Formula  Space group  Case  Functional  Remark  Result  measured
PbSb2Te4  R-3m  sheet, 2 layers  LDA  -  electron affinity 4.68 eV  -
ordered SnS₀.₅Se₀.₅  Pmc2₁, #26  free-standing 2D crystal, 1 layer  LDA  -  hole effective mass (harmonic mean over directions) 0.145 mₑ  -
Re₂SbS₂  P2₁/m, #11  -  MACE-MPA-0 (machine-learned potential)  -  VRH shear modulus G 45.09 GPa; Young's modulus (Voigt–Reuss–Hill average) 114.2 GPa; maximum zone-centre phonon frequency ω_max of the modelled cell 369.1 cm-1; Poisson's ratio from the Hill-averaged bulk and shear moduli 0.267; polycrystalline P-wave velocity 3.762 km/s; polycrystalline transverse sound velocity 2.122 km/s  -
CdS  P63/mmc  (11-20) surface, 7.6 Å film  vdW-DF-cx  -  IP 6.33 eV  CdS (P63mc): ionisation energy = 7.21 eV
InGaNAs  P3m1, #156  -  r2SCAN  -  cell parameter a 3.766 angstrom; unit-cell edge length c 6.180 angstrom; ρ_calc 5.981 g/cm3; mean nearest-neighbour distance 2.137 angstrom; minimum nearest-neighbour distance 1.954 angstrom  -
MnMoO₄  P2/c, #13  (001) slab, 9.5 Å film  LDA  not the ground state  largest atomic spin magnetic moment 2.796 μ_B  -
ZrO₂  P4₂/nmc, #137  (100) slab, 10.8 Å film  r2SCAN  -  calculated minimum direct band gap 4.047 eV  ZrO2 (tetragonal, P42/nmc): smallest direct gap = 5.87 eV (film, nanostructure, 5 nm layers in Al2O3 nanolaminate, Al2O3 absorption subtracted, optical transmission and reflection)
Zn₂SnSiN₄  Pc, #7  -  PBEsol  -  calculated largest energy gap near the Fermi level 1.543 eV; calculated energy of the lowest unoccupied state relative to the highest occupied state 1.543 eV  -
WMo₂S₄Se₂  Cm, #8  -  PBE+D3(BJ)  -  E_form -0.87 eV atom⁻¹  -
IrPt₃Ag₄  P6̄m2, #187  -  revPBE  doubtful: it includes the strain energy of another functional's geometry  enthalpy of mixing ΔH_mix from the P6̄m2 end members IrAg and PtAg 26.13 meV atom⁻¹  -
ordered Sc₀.₈Al₀.₂N  C2/m, #12  -  PBE  without LO-TO splitting  highest Γ-point phonon frequency 643 cm-1  -
AgSbTe₂  R3̄m, #166  -  PET-OMAD-S (machine-learned potential)  -  E_form -0.08 eV atom⁻¹  AgSbTe2 (Fm-3m): formation enthalpy = -44.5 kJ/mol (298 K, EMF)
WMo₂  P3̄m1, #164  (0001) slab, 10.9 Å film  LDA  doubtful: it includes the strain energy of another functional's geometry  specific surface energy 3.44 J/m^2  -
diamond cubic Si  Fd-3m  (110) surface, 17.4 Å film, hydrogen-capped  LDA  -  electron affinity 3.98 eV  -
PdTaNbS₆  Cm, #8  free-standing 2D crystal, 2 layers  rev-vdW-DF2  -  calculated energy gap 0.00 eV  -
CoFe  Cmme, #67  (010) slab, 6.0 Å film  revPBE  -  electronic density of states near the Fermi level (within about 0.2 eV) 0.956 states/eV per atom; spin polarisation of the electronic states near the Fermi level -69.25 %; largest atomic spin magnetic moment 2.813 μ_B  -